{"compound": "vacant O site in amorphous In–Sn oxide (In:Sn = 9:1)", "method": "HISS", "remark": "a learned potential made the glass; leaves out levels buried in the valence band; some of its traps are shallow in r2SCAN, and may ionise in a larger cell", "σ of the occupied KS defect level over sites, charge 0 [eV]": 0.45}